Cs2Au2Br5Cl [Fmm2] by HSE06@PBE => calculated band gap 1.31 eV